Simulation summary

- cubic Co3O4 (cobaltosic oxide) (Fd-3m), V_{Co}^0 (6-fold site), 28-atom cell: GGA-PBE mean outward shift of the defect site's first shell of neighbours 0.171 Å, largest shift of a host atom 0.219 Å
- orthorhombic VWGe2Si2 (Amm2), Si_{W}^0, 36-atom cell: r²SCAN mean outward shift of the defect site's first shell of neighbours 0.041 Å, largest shift of a host atom 0.057 Å
- wurtzite tin monocarbide, V_{Sn}^0, 36-atom cell: GGA-PBEsol mean outward shift of the defect site's first shell of neighbours 0.195 Å, largest shift of a host atom 0.211 Å
- monoclinic ordered GaP0.5As0.5 (Pm), V_{P}^0 (site 2 of 3), 24-atom cell: r²SCAN mean outward shift of the defect site's first shell of neighbours -0.079 Å, largest shift of a host atom 0.317 Å
- monoclinic InGa2AlO6 (Cm), V_{O}^0 (next to 1 Ga and 2 In), 30-atom cell: GGA-PBEsol mean outward shift of the defect site's first shell of neighbours -0.235 Å, largest shift of a host atom 0.376 Å
- Rb2CdCl4 (I4/mmm), neutral Cd vacancy, 35-atom cell: GGA-PBEsol mean outward shift of the defect site's first shell of neighbours 0.037 Å, largest shift of a host atom 0.210 Å
- tetragonal ordered Si0.5Ge0.5C (P-4m2), V_{C}^0 (next to 4 Ge), 32-atom cell: r²SCAN mean outward shift of the defect site's first shell of neighbours -0.006 Å, largest shift of a host atom 0.027 Å
- NbSi2 (P3212), neutral Nb vacancy, 27-atom cell: GGA-PBE mean outward shift of the defect site's first shell of neighbours -0.062 Å, largest shift of a host atom 0.156 Å
- tetragonal AuAg9In2 (P4/mmm), V_{Ag}^0 (site 1 of 4), 24-atom cell: GGA-PBEsol mean outward shift of the defect site's first shell of neighbours -0.034 Å, largest shift of a host atom 0.103 Å
- GaAlN2 (P3m1), neutral Al vacancy (site 2 of 3), 48-atom cell: GGA-PBE mean outward shift of the defect site's first shell of neighbours 0.239 Å, largest shift of a host atom 0.267 Å
- orthorhombic MgLa2GeO6 (Pmm2), V_{O}^0 (site 1 of 5), 30-atom cell: GGA-PBE mean outward shift of the defect site's first shell of neighbours -0.530 Å, largest shift of a host atom 0.691 Å
- trigonal ordered In0.75Ga0.25N (P3m1), V_{In}^0 (site 1 of 6), 48-atom cell: GGA-PBEsol mean outward shift of the defect site's first shell of neighbours 0.149 Å, largest shift of a host atom 0.193 Å
- orthorhombic CoPt2Cu (Pmmm), V_{Pt}^0, 32-atom cell: GGA-PBEsol mean outward shift of the defect site's first shell of neighbours -0.051 Å, largest shift of a host atom 0.093 Å
- tetragonal Al2Ir (P4/mmm), Ir_{Al}^0, 24-atom cell: GGA-PBE mean outward shift of the defect site's first shell of neighbours -0.046 Å, largest shift of a host atom 0.271 Å
- hexagonal WSiC2 (P63mc), V_{C}^0 (3-fold site), 32-atom cell: GGA-PBE mean outward shift of the defect site's first shell of neighbours -0.108 Å, largest shift of a host atom 0.362 Å
- tetragonal AgCuIn4 (I422), V_{In}^0, 24-atom cell: GGA-PBEsol mean outward shift of the defect site's first shell of neighbours -0.051 Å, largest shift of a host atom 0.312 Å